Computed values

hydroxylated (001) surface of monoclinic HfO$_2$ with 7.6 bridging OH groups per nm², C atom (in C12H29N3Ta; bonded to 2 H, N and C; one of 4 alike) of the adsorbed product of the step O-H* + Ta(NtBu)(NEt2)3 → O-Ta(NtBu)(NEt2)2* + HNEt2, coverage 0.95 per nm²
functional: PBEsol ΔSCF on r2SCAN+rVV10 geometries
remark: its lab check passed, but had no case like this; the product may have lower forms
BE(C 1s) relative to E$_{vac}$ of the surface prior to adsorption (single-line experimental calibration): 290.34 eV